Calculated properties

ordered In$_{0.75}$Ga$_{0.25}$ (No. 225); LDA; formation energy: 0.07 eV per atom
AsGaSe$_{2}$Te (No. 160); MACE-MPA-0 (machine-learned potential) (remark: doubtful: it includes the strain energy of another functional's geometry); formation energy: -0.18 eV per atom
MoSTe (No. 160); LDA (remark: doubtful: it includes the strain energy of another functional's geometry); formation energy: -0.64 eV per atom
Al$_{3}$TaLaSr$_{3}$O$_{12}$ (No. 38); r²SCAN (remark: doubtful: it includes the strain energy of another functional's geometry); formation energy: -3.32 eV per atom
PdNiSi$_{2}$ (No. 11); LAK (remark: doubtful: it includes the strain energy of another functional's geometry); formation energy: -0.29 eV per atom
In$_{2}$CuAgS$_{4}$ (No. 82); PBEsol; formation energy: -0.48 eV per atom
PbSi$_{3}$C$_{2}$Ge$_{2}$ (No. 156); r²SCAN (remark: doubtful: it includes the strain energy of another functional's geometry); formation energy: 0.21 eV per atom
ordered Cs$_{0.5}$Rb$_{0.5}$PbCl$_{3}$ (No. 123); PW91 (remark: doubtful: it includes the strain energy of another functional's geometry); formation energy: -1.55 eV per atom
LiNbO3-type ZnSnO3 (R3c); PBE; formation energy: -1.49 eV per atom
WPdSe$_{4}$ (No. 10); rev-vdW-DF2; formation energy: -0.21 eV per atom
Ga$_{8}$Mn$_{4}$La (No. 139); PBEsol; formation energy: -0.27 eV per atom
In$_{2}$GeSnO$_{7}$ (No. 8); PBEsol; formation energy: -1.65 eV per atom
ordered Cd$_{0.2}$Hg$_{0.8}$Se$_{0.2}$Te$_{0.8}$ (No. 166); r2SCAN+D3(BJ) (remark: doubtful: it includes the strain energy of another functional's geometry); formation energy: -0.14 eV per atom
CrLuAsS (No. 129); SCAN (remark: doubtful: it includes the strain energy of another functional's geometry); formation energy: -1.07 eV per atom
barium titanium trisulfide (No. 99); SCAN; formation energy: -1.90 eV per atom
Nb$_{2}$V$_{2}$HfN$_{5}$ (No. 107); PBE (remark: doubtful: it includes the strain energy of another functional's geometry); formation energy: -1.14 eV per atom
SnBi$_{2}$PbO$_{6}$ (No. 146); r²SCAN (remark: doubtful: it includes the strain energy of another functional's geometry); formation energy: -1.43 eV per atom
ScSi2TaO8 (I-4m2); PBE; formation energy: -2.88 eV per atom
Ge$_{3}$C (No. 186); RPBE; formation energy: 0.57 eV per atom
AlCuTa (No. 65); PBEsol; formation energy: -0.12 eV per atom
ordered HfGe$_{0.5}$Si$_{0.5}$O$_{4}$ (No. 82); LDA (remark: doubtful: it includes the strain energy of another functional's geometry); formation energy: -3.28 eV per atom
VSSe (No. 187); PBE+D3(BJ); formation energy: -0.83 eV per atom
Ti$_{2}$ZrSr$_{3}$O$_{9}$ (No. 123); PBEsol; formation energy: -3.25 eV per atom
ordered In$_{0.25}$Ga$_{0.75}$As (No. 38); PBE (remark: doubtful: it includes the strain energy of another functional's geometry); formation energy: -0.29 eV per atom